At the mBEEF level, Sr4SbTe2Cl (I4/mmm, no. 139) shows a cell volume per atom of 37.2 Å³/atom.
At the PET-OMat-S (machine-learned potential) level, Ta3Mn3Ir3Al2Tl (Imm2, no. 44) (-1.5% equibiaxial strain in (001)) shows a cell volume per atom of 14.7 Å³/atom.
At the vdW-DF-C09 level, CaPbCdO2Br2 (Cm, no. 8) shows a cell volume per atom of 21.3 Å³/atom.
According to B3PW91, MgZnSe2 (Pmn21) has a cell volume per atom of 23.0 Å³/atom.